First-principles data

With transition-state theory on HSE06-D3(BJ)//r²SCAN+rVV10, we obtain for the reaction [C5H7O2]* + MoO2Br2 → Br* + [C5H7O2]MoO2Br at a full inhibitor layer of acetylacetone (enol) (bound by Hacac + NH2* → C5H7O2* + NH3; 3.4 per nm²) on NH$_{2}$/NH-terminated amorphous Si$_{3}$N$_{4}$ (4.3 NH$_{2}$/nm², 4.3 NH/nm²) (lateral cell area 1.16 nm², under 10 Pa of gas) (remark: not checked against measurements; a higher saddle may lie on the way; its edge-sharing tetrahedra may be unusually reactive; one patch of a glass that a learned potential made; the slab has a lower form; with estimated vibrations) a decadic logarithm of the rate coefficient in s⁻¹ for reaction out of the adsorbed state at 400 °C of -14.3.